DFT results

crystal, space group, system, observed, functional, remark, result
cubic Ag2O, Pn-3m, "+1.6% biaxial strain in the (110) plane, other dimensions held", -, DFT-PBEsol, -, mean distance to the nearest neighbour 2.058 Å; shortest distance from Ag to its first shell of neighbours 2.058 Å; longest distance from Ag to its first shell of neighbours 2.059 Å
NbSiC2, P63mc, at 8 GPa, -, DFT-PBE, -, volume 12.0 Å³ per atom
zinc-blende ZnSe, F-43m, +0.5% biaxial strain in the (001) plane, -, DFT-PBEsol, -, "energy relative to the unstrained cell 0.227 meV/atom; mean in-plane stress, positive in tension 0.390 GPa"
FeB-type hafnium monosilicide, -, -, -, DFT (LDA), -, density of states within about 0.2 eV of the Fermi level 0.225 states/eV per atom
Co2ZrSnH6, Amm2, (100)-layered antiferromagnetic order, -, DFT (LDA), -, density of states within about 0.2 eV of the Fermi level 0.486 states/eV per atom
CuPt-ordered Ga2AsSb, R3m, -, -, DFT-PBE, -, volume 27.5 Å³ per atom
Ag2Ga2SeS3, P1, (001) in-plane biaxial strain of +1.2%, -, DFT-PBEsol, -, "energy relative to the unstrained cell 1.570 meV/atom; mean in-plane stress, positive in tension 1.050 GPa"
rock-salt praseodymium phosphide, -, -, -, DFT-PBE, -, density of states within about 0.2 eV of the Fermi level 3.101 states/eV per atom; mean Fermi velocity 0.368 10⁵ m/s; spin polarisation near the Fermi level 97.41 %; shear modulus (Hill average) 44.52 GPa; Young's modulus (Hill average) 107.9 GPa; elastic constant C11 161.5 GPa
marcasite-type ruthenium diantimonide, -, (001) in-plane biaxial strain of +1%, -, PET-OMat-S+D3(BJ) (machine-learned potential), without LO-TO splitting, top optical phonon 241 cm⁻¹
Hf2TiNiSi4, Pm, -, -, DFT-PBEsol, -, volume 15.4 Å³ per atom
Mn5Si3-type pentatitanium trisilicide, -, -, "band gap 0 eV (metallic, no gap)", DFT-PBE, -, theoretical band gap 0.00 eV
GaAlNAs, Pmm2, -, -, DFT-r2SCAN, -, volume 16.0 Å³ per atom
CoCu, Pm-3m, -, -, vdW-DF-C09, doubtful: it includes the strain energy of another functional's geometry, energy relative to the P2/m structure 127.3 meV/atom
Si2GeSn, R3m, -, -, DFT-PBEsol, -, volume 24.1 Å³ per atom
cobalt chloride (CoCl2), -, "freestanding sheet, biaxially strained in plane by +3.6%", -, DFT (LDA), -, lowest optical phonon at the zone centre (negative if imaginary) 149.9 cm⁻¹
TiHfSi4, F222, -, -, DFT-r2SCAN, doubtful: it includes the strain energy of another functional's geometry, energy of formation -0.47 eV per atom
LiIn2, P-3m1, -, -, DFT-PBEsol, -, volume 22.0 Å³ per atom
Ga2AsBi, P-4m2, (110) in-plane biaxial strain of -1.5%, -, SevenNet-0 (machine-learned potential), -, lowest optical phonon at the zone centre (negative if imaginary) 60.14 cm⁻¹
Sn5MgO6, P4mm, (001) in-plane biaxial strain of -0.8%, -, PBE+D3(BJ), -, "hole mass (harmonic mean over directions) 1.323 m_e; energy relative to the unstrained cell 1.306 meV/atom; mean in-plane stress, positive in tension -1.388 GPa"
HfPtSe4, -, sheet, -, DFT-r2SCAN, -, ionization potential 5.33 eV
BaPbV2Se6, P-6m2, external pressure of 4 GPa, -, DFT-PBEsol, -, density of states within about 0.2 eV of the Fermi level 0.816 states/eV per atom; spin polarisation near the Fermi level 73.20 %; largest spin moment on one atom 0.843 μB
zinc-blende hafnium carbide, -, -, "HfC (rock salt, Fm-3m): bulk modulus 243 GPa (single crystal, from measured single-crystal elastic constants)", PET-OMAD-S (machine-learned potential), -, bulk modulus 158 GPa
TiSiC2, P3m1, (0001) in-plane biaxial strain of -1%, -, PET-OMat-S (machine-learned potential), -, "energy relative to the unstrained cell 2.670 meV/atom; mean in-plane stress, positive in tension -3.589 GPa"
TiPtS4, P-3m1, -, -, optB88-vdW, -, shear modulus (Hill average) 29.86 GPa; Young's modulus (Hill average) 73.64 GPa; elastic constant C11 157.8 GPa; elastic constant C12 43.54 GPa; elastic constant C13 19.84 GPa; elastic constant C33 37.35 GPa